{"formula": "interstitial H near the interface of GeO2 on Ge(001)", "case": "7.7 Å into the Ge from interface 2, bonded to 2 Ge at charge +1, bonded to 1 Ge at charge -1", "xc": "TASK", "remark": "one site in one model; a metastable level in HSE06; its depth differs with its charge; the same calculation in HSE06 missed its lab check", "transition level above valence band of Ge (0/-1) [eV]": 0.25}